Simulation summary

crystal & symmetry & system & functional & remark & result \\
\hline
baddeleyite-type HfO$_{2}$ & - & calcium–tin defect pair (CaHf–SnHf) & HSE06 hybrid DFT & some electrons of Ca_Hf–Sn_Hf(-4) may be the host's own & E$_{b}$ for n-type limit, E$_{F}$ = E$_{c}$ (positive = bound) -0.65 eV \\
monoclinic Ga$_{2}$O$_{3}$ & - & nitrogen–zinc defect pair (NO–ZnGa) & PBE0 & - & E$_{b}$ for N$_{\mathrm{O}}^{4+}$ + Zn$_{\mathrm{Ga}}^{-}$ ⇌ (N$_{\mathrm{O}}$–Zn$_{\mathrm{Ga}}$)$^{3+}$ (positive = bound) 1.81 eV; E$_{b}$ for N$_{\mathrm{O}}^{2+}$ + Zn$_{\mathrm{Ga}}^{0}$ ⇌ (N$_{\mathrm{O}}$–Zn$_{\mathrm{Ga}}$)$^{2+}$ (positive = bound) 1.49 eV; E$_{b}$ for N$_{\mathrm{O}}^{+}$ + Zn$_{\mathrm{Ga}}^{-}$ ⇌ (N$_{\mathrm{O}}$–Zn$_{\mathrm{Ga}}$)$^{0}$ (positive = bound) 0.51 eV; E$_{b}$ for N$_{\mathrm{O}}^{0}$ + Zn$_{\mathrm{Ga}}^{-}$ ⇌ (N$_{\mathrm{O}}$–Zn$_{\mathrm{Ga}}$)$^{-}$ (positive = bound) -0.07 eV; E$_{b}$ for N$_{\mathrm{O}}^{-}$ + Zn$_{\mathrm{Ga}}^{-}$ ⇌ (N$_{\mathrm{O}}$–Zn$_{\mathrm{Ga}}$)$^{2-}$ (positive = bound) -0.73 eV \\
monoclinic ZrO$_{2}$ & P2$_{1}$/c, No. 14 & gallium–scandium defect pair (GaZr–ScZr) & HSE06 hybrid DFT & the host may rearrange around Ga_Zr–Sc_Zr(0); the host may rearrange around Ga_Zr(+2); the host may rearrange around Sc_Zr(+1) & E$_{b}$ for Fermi level at the host's own trapped hole's level (positive = bound) 1.04 eV \\
bixbyite In$_{2}$O$_{3}$ & Ia$\bar{3}$, No. 206 & gallium–fluorine defect pair (Ga$_{\mathrm{In}}$–F$_{\mathrm{i}}$) & r2SCAN meta-GGA & Ga_In–F_i can rearrange into a lower defect; F_i can rearrange into a lower defect & E$_{b}$ for Ga$_{\mathrm{In}}^{0}$ + F$_{\mathrm{i}}^{0}$ ⇌ (Ga$_{\mathrm{In}}$–F$_{\mathrm{i}}$)$^{0}$ (positive = bound) 0.37 eV; E$_{b}$ for Ga$_{\mathrm{In}}^{0}$ + F$_{\mathrm{i}}^{-}$ ⇌ (Ga$_{\mathrm{In}}$–F$_{\mathrm{i}}$)$^{-}$ (positive = bound) 0.16 eV \\